First-principles data

- proton bound to O at the 180° domain wall on (11-20) in R3c LiNbO3, Y wall, defect charge +1 e, site (0.25, 0.625, 0.875) of the paraelectric rhombohedral parent cell, A$_{wall}$ = 82 Å² per defect: r2SCAN+rVV10 (remark: not checked against measurements; the defect changes its form as the wall passes; uncorrected for its images' field, which can attract the wall) barrier for the wall to step through the defect (easier direction) 0.097 eV, barrier for the wall to step through the defect (harder direction) 0.144 eV, highest overall climb for the wall to pass the defect (easier direction) 0.625 eV, highest overall climb for the wall to pass the defect (harder direction) 0.658 eV
- wurtzite AlN with C replacing N at the 180° domain wall on (21$\bar{3}$0), IDB* with kinks every 2½ cells, wall stepping by motion of these kinks, -2% biaxial strain perpendicular to the polar axis, charge state -1, one defect per 81 Å² of wall area: r2SCAN+rVV10 (remark: not checked against measurements; uncorrected for its images' field, which can attract the wall) barrier for the wall to step through the defect (easier direction) 1.107 eV, barrier for the wall to step through the defect (harder direction) 1.109 eV, highest overall climb for the wall to pass the defect (easier direction) 1.374 eV, highest overall climb for the wall to pass the defect (harder direction) 1.390 eV
- a vacancy of O at the 180° domain wall on (010) in polar orthorhombic (Pca21) HfO2, with the tetragonal pattern reversed and the polar layers in register, which is locally Pbca, charge +2, defect at (0.25, 0.75, 0.25) of the non-polar parent's cell, 3-fold O site, one defect per 53 Å² of wall, wall moving with oxygen staying in its cation tetrahedron: r2SCAN+rVV10 (remark: not checked against measurements; the top may be too high, as the path runs back on itself; uncorrected for its images' field, which can attract the wall) barrier for the wall to step through the defect (easier direction) 0.613 eV, barrier for the wall to step through the defect (harder direction) 0.700 eV, highest overall climb for the wall to pass the defect (easier direction) 2.129 eV, highest overall climb for the wall to pass the defect (harder direction) 2.129 eV
- N dopant on the O sublattice at the (100)-plane 180° domain wall in tetragonal BaTiO$_3$, film lattice parameters a and b pinned to SrTiO$_3$, defect charge -1, on site (0.5, 0.5, 0) of the non-polar prototype cell, one defect in every 65 Å² of wall plane, wall held planar throughout its motion: LDA on r2SCAN+rVV10 geometries (remark: not checked against measurements; uncorrected for its images' field, which can attract the wall; may not be converged with the cell's length) barrier for the wall to step through the defect (easier direction) 0.299 eV, barrier for the wall to step through the defect (harder direction) 0.300 eV, highest overall climb for the wall to pass the defect (easier direction) 0.361 eV, highest overall climb for the wall to pass the defect (harder direction) 0.362 eV
- Si_Hf at the 180° domain wall on (010) in polar orthorhombic Hf$_{0.5}$Zr$_{0.5}$O$_2$ (space group Pca2_1), with the tetragonal pattern kept and the polar layers in register, cations ordered in planes that alternate along c, at -2% biaxial strain across the polar axis, charge 0, defect at (0, 0, 0) of the non-polar parent's cell, one defect per 53 Å² of wall, wall moving with oxygen staying in its cation tetrahedron: r2SCAN on r2SCAN+rVV10 geometries (remark: not checked against measurements; the wall slides freely from some places; corrected for a drift in the clean cell's energy) barrier for the wall to step through the defect (easier direction) 0.088 eV, barrier for the wall to step through the defect (harder direction) 0.550 eV, highest overall climb for the wall to pass the defect (easier direction) 0.923 eV, highest overall climb for the wall to pass the defect (harder direction) 0.924 eV
- Zr dopant on the Ti sublattice at the (100)-plane 180° domain wall in tetragonal BaTiO$_3$, film lattice parameters a and b pinned to SrTiO$_3$, defect charge 0, on site (0.5, 0.5, 0.5) of the non-polar prototype cell, one defect in every 65 Å² of wall plane, wall held planar throughout its motion: HSE06 on r2SCAN+rVV10 geometries (remark: not checked against measurements; may not be converged with the cell's length) barrier for the wall to step through the defect (easier direction) 0.230 eV, barrier for the wall to step through the defect (harder direction) 0.230 eV, highest overall climb for the wall to pass the defect (easier direction) 0.441 eV, highest overall climb for the wall to pass the defect (harder direction) 0.441 eV, barrier for the same area of wall without the defect 0.413 eV
- Y in place of Al at the 180° domain wall on (10-10) in wurtzite AlN, the zigzag inversion boundary IDB*, charge 0, one defect per 93 Å² of wall, wall moving held flat: HSE06 on r2SCAN+rVV10 geometries (remark: not checked against measurements) barrier for the wall to step through the defect (easier direction) 3.208 eV, barrier for the wall to step through the defect (harder direction) 3.358 eV, highest overall climb for the wall to pass the defect (easier direction) 3.285 eV, highest overall climb for the wall to pass the defect (harder direction) 3.358 eV, barrier for the same area of wall without the defect 3.071 eV
- missing N atom at the 180° domain boundary on (21$\bar{3}$0) in wurtzite-phase AlN, IDB* inversion domain boundary, kinks every 2½ unit cells, wall step by motion of these kinks, defect charge +3, 1 defect per 123 Å² of wall: r2SCAN on r2SCAN+rVV10 geometries (remark: not checked against measurements; uncorrected for its images' field, which can attract the wall) barrier for the wall to step through the defect (easier direction) 0.294 eV, barrier for the wall to step through the defect (harder direction) 0.296 eV, highest overall climb for the wall to pass the defect (easier direction) 2.020 eV, highest overall climb for the wall to pass the defect (harder direction) 2.414 eV
- wurtzite ZnO with Mg replacing Zn at the 180° domain wall on (21$\bar{3}$0), IDB* inversion domain boundary, kinks every 2½ unit cells, wall step by motion of these kinks, defect charge 0, 1 defect per 89 Å² of wall: PBEsol on r2SCAN+rVV10 geometries (remark: not checked against measurements) barrier for the wall to step through the defect (easier direction) 0.484 eV, barrier for the wall to step through the defect (harder direction) 0.484 eV, highest overall climb for the wall to pass the defect (easier direction) 0.494 eV, highest overall climb for the wall to pass the defect (harder direction) 0.495 eV, barrier for the same area of wall without the defect 0.482 eV
- Fe dopant on the Ti sublattice at the (100)-plane 180° domain wall in tetragonal PbTiO$_3$, film lattice parameters a and b pinned to SrTiO$_3$, defect charge -1, on site (0.5, 0.5, 0.5) of the non-polar prototype cell, one defect in every 65 Å² of wall plane, wall held planar throughout its motion: r2SCAN on r2SCAN+rVV10 geometries (remark: not checked against measurements; uncorrected for its images' field, which can attract the wall) barrier for the wall to step through the defect (easier direction) 0.227 eV, barrier for the wall to step through the defect (harder direction) 0.229 eV, highest overall climb for the wall to pass the defect (easier direction) 0.394 eV, highest overall climb for the wall to pass the defect (harder direction) 0.394 eV
- H in place of O at the 180° domain wall on (010) in polar orthorhombic (Pca21) HfO2, with the tetragonal pattern kept and the polar layers in register, charge +1, defect at (0.25, 0.75, 0.25) of the non-polar parent's cell, 3-fold O site, one defect per 53 Å² of wall, wall moving with oxygen staying in its cation tetrahedron: PBEsol on r2SCAN+rVV10 geometries (remark: not checked against measurements; uncorrected for its images' field, which can attract the wall) barrier for the wall to step through the defect (easier direction) 0.118 eV, barrier for the wall to step through the defect (harder direction) 0.118 eV, highest overall climb for the wall to pass the defect (easier direction) 0.279 eV, highest overall climb for the wall to pass the defect (harder direction) 0.282 eV
- wurtzite ZnO with Be replacing Zn at the 180° domain wall on (21$\bar{3}$0), IDB* inversion domain boundary, kinks every 2½ unit cells, wall step by motion of these kinks, defect charge 0, 1 defect per 89 Å² of wall: HSE06 on r2SCAN+rVV10 geometries (remark: not checked against measurements) barrier for the wall to step through the defect (easier direction) 0.630 eV, barrier for the wall to step through the defect (harder direction) 0.633 eV, highest overall climb for the wall to pass the defect (easier direction) 0.630 eV, highest overall climb for the wall to pass the defect (harder direction) 0.633 eV, barrier for the same area of wall without the defect 0.486 eV
- wurtzite AlN with Sc replacing Al at the 180° domain wall on (10$\bar{1}$0), zigzag IDB* held planar during migration, -2% biaxial strain normal to the polar axis, one defect in charge state 0 per 92 Å² of boundary: PBEsol on r2SCAN+rVV10 geometries (remark: not checked against measurements) barrier for the wall to step through the defect (easier direction) 3.588 eV, barrier for the wall to step through the defect (harder direction) 3.645 eV, highest overall climb for the wall to pass the defect (easier direction) 3.632 eV, highest overall climb for the wall to pass the defect (harder direction) 3.649 eV, barrier for the same area of wall without the defect 3.561 eV
- Sn-for-Nb substitution at a (11$\bar{2}$0)-plane 180° domain wall in the R3c phase of LiNbO$_3$, Y wall, defect charge -1 e, site (0.5, 0.5, 0.5) of the paraelectric rhombohedral parent cell, A$_{wall}$ = 82 Å² per defect: HSE06 on r2SCAN+rVV10 geometries (remark: not checked against measurements; uncorrected for its images' field, which can attract the wall) barrier for the wall to step through the defect (easier direction) 0.108 eV, barrier for the wall to step through the defect (harder direction) 0.109 eV, highest overall climb for the wall to pass the defect (easier direction) 0.385 eV, highest overall climb for the wall to pass the defect (harder direction) 0.390 eV
- wurtzite AlN with Mg replacing Al at the 180° domain wall on (10$\bar{1}$0), inversion boundary IDB* with zigzag structure, defect with q = -1, periodic wall area 93 Å² per defect, wall moved without bending: r2SCAN on r2SCAN+rVV10 geometries (remark: not checked against measurements; uncorrected for its images' field, which can attract the wall) barrier for the wall to step through the defect (easier direction) 3.019 eV, barrier for the wall to step through the defect (harder direction) 3.221 eV, highest overall climb for the wall to pass the defect (easier direction) 3.221 eV, highest overall climb for the wall to pass the defect (harder direction) 3.252 eV
- N_O at the 180° domain wall on (100) in polar orthorhombic HfO$_2$ (space group Pca2_1), defect of charge -1 at the 3-coordinated O site (0.25, 0.75, 0.25) in paraelectric parent coordinates, one per 51 Å² of wall, tetragonal pattern unreversed, polar layers unshifted, oxygen staying within its cation tetrahedron as the wall advances: LDA on r2SCAN+rVV10 geometries (remark: not checked against measurements; the fixed cell favours places midway through a step; depends on the cell's width; uncorrected for its images' field, which can attract the wall) barrier for the wall to step through the defect (easier direction) 0.233 eV, barrier for the wall to step through the defect (harder direction) 0.389 eV, highest overall climb for the wall to pass the defect (easier direction) 0.397 eV, highest overall climb for the wall to pass the defect (harder direction) 0.414 eV
- W in place of Hf at the 180° domain wall on (100) in polar orthorhombic (Pca21) Hf0.5Zr0.5O2, with the tetragonal pattern reversed and the polar layers in register, cations ordered in planes that alternate along c, charge +2, defect at (0, 0, 0) of the non-polar parent's cell, one defect per 51 Å² of wall, wall moving with oxygen crossing the cation plane: LDA on r2SCAN+rVV10 geometries (remark: not checked against measurements; uncorrected for its images' field, which can attract the wall) barrier for the wall to step through the defect (easier direction) 0.186 eV, barrier for the wall to step through the defect (harder direction) 0.307 eV, highest overall climb for the wall to pass the defect (easier direction) 0.315 eV, highest overall climb for the wall to pass the defect (harder direction) 0.315 eV
- wurtzite ZnO with Ti replacing Zn at the 180° domain wall on (21$\bar{3}$0), IDB* inversion domain boundary, kinks every 2½ unit cells, wall step by motion of these kinks, defect charge +2, 1 defect per 89 Å² of wall: LDA on r2SCAN+rVV10 geometries (remark: not checked against measurements; uncorrected for its images' field, which can attract the wall) barrier for the wall to step through the defect (easier direction) 0.159 eV, barrier for the wall to step through the defect (harder direction) 0.165 eV, highest overall climb for the wall to pass the defect (easier direction) 0.670 eV, highest overall climb for the wall to pass the defect (harder direction) 0.671 eV
- Y in place of Hf paired with a vacancy of O at the 180° domain wall on (010) in polar orthorhombic (Pca21) HfO2, with the tetragonal pattern reversed and the polar layers in register, which is locally Pbca, charge +1, defect at (0, 0, 0) and (0.25, -0.25, -0.25) of the non-polar parent's cell, 3-fold O site, one defect per 53 Å² of wall, wall moving with oxygen staying in its cation tetrahedron: PBEsol on r2SCAN+rVV10 geometries (remark: not checked against measurements; uncorrected for its images' field, which can attract the wall) barrier for the wall to step through the defect (easier direction) 0.454 eV, barrier for the wall to step through the defect (harder direction) 0.694 eV, highest overall climb for the wall to pass the defect (easier direction) 2.026 eV, highest overall climb for the wall to pass the defect (harder direction) 2.138 eV
- Bi_Hf at the 180° domain wall on (010) in polar orthorhombic Hf$_{0.5}$Zr$_{0.5}$O$_2$ (space group Pca2_1), Pbca-type DW (tetragonal-mode reversal, no polar-layer shift), alternating (001) cation planes, charge state -1, defect site (0, 0, 0) of the nonpolar parent, 53 Å² of DW per defect, DW migration with O crossing the cation plane: PBEsol on r2SCAN+rVV10 geometries (remark: not checked against measurements; uncorrected for its images' field, which can attract the wall) barrier for the wall to step through the defect (easier direction) 0.774 eV, barrier for the wall to step through the defect (harder direction) 0.840 eV, highest overall climb for the wall to pass the defect (easier direction) 0.804 eV, highest overall climb for the wall to pass the defect (harder direction) 0.871 eV
- vacancy of Ba paired with a vacancy of O at the 180° domain wall on (100) in tetragonal BaTiO3, ab plane clamped to a SrTiO$_3$ substrate, net defect charge 0, positions (0, 0, 0) and (-0.5, -0.5, 0) in the non-polar parent unit cell, 65 Å² of wall per defect pair, wall kept flat as it moves: LDA on r2SCAN+rVV10 geometries (remark: not checked against measurements; the defect partly reverses its neighbours; may not be converged with the cell's length) barrier for the wall to step through the defect (easier direction) 0.204 eV, barrier for the wall to step through the defect (harder direction) 0.218 eV, highest overall climb for the wall to pass the defect (easier direction) 0.412 eV, highest overall climb for the wall to pass the defect (harder direction) 0.439 eV
- Ce_Hf at the 180° domain wall on (010) in polar orthorhombic Hf$_{0.5}$Zr$_{0.5}$O$_2$ (space group Pca2_1), Pbca-type DW (tetragonal-mode reversal, no polar-layer shift), alternating (001) cation planes, charge state 0, defect site (0, 0, 0) of the nonpolar parent, 53 Å² of DW per defect, DW migration with O crossing the cation plane: HSE06 on r2SCAN+rVV10 geometries (remark: not checked against measurements) barrier for the wall to step through the defect (easier direction) 0.922 eV, barrier for the wall to step through the defect (harder direction) 0.967 eV, highest overall climb for the wall to pass the defect (easier direction) 0.952 eV, highest overall climb for the wall to pass the defect (harder direction) 0.967 eV, barrier for the same area of wall without the defect 0.849 eV
- Si in place of Al at the 180° domain wall on (21-30) in wurtzite AlN, an IDB* with a kink every 2½ cells, whose step moves those kinks, at -2% biaxial strain across the polar axis, charge +1, one defect per 81 Å² of wall: r2SCAN on r2SCAN+rVV10 geometries (remark: not checked against measurements; uncorrected for its images' field, which can attract the wall) barrier for the wall to step through the defect (easier direction) 1.831 eV, barrier for the wall to step through the defect (harder direction) 1.832 eV, highest overall climb for the wall to pass the defect (easier direction) 1.832 eV, highest overall climb for the wall to pass the defect (harder direction) 1.862 eV
- F-for-O substitution at a (11$\bar{2}$0)-plane 180° domain wall in the R3c phase of LiNbO$_3$, Y wall, defect charge +1 e, site (0.625, 0.875, 0.25) of the paraelectric rhombohedral parent cell, A$_{wall}$ = 82 Å² per defect: LDA on r2SCAN+rVV10 geometries (remark: not checked against measurements; uncorrected for its images' field, which can attract the wall) barrier for the wall to step through the defect (easier direction) 0.098 eV, barrier for the wall to step through the defect (harder direction) 0.233 eV, highest overall climb for the wall to pass the defect (easier direction) 0.320 eV, highest overall climb for the wall to pass the defect (harder direction) 0.330 eV